Computed values

Q: What does r²SCAN+rVV10 shifted to the HSE06 gap give for Rb2BaZn2Se4 [C2/m, No. 12]?
A: The calculated onset above band gap is 0.30 eV, the onset of direct absorption at 10 per μm is 3.74 eV, the direct absorption at 589 nm is 0.00 per μm and the efficiency of an ideal solar cell 0.5 μm thick by direct absorption is 7.5 %.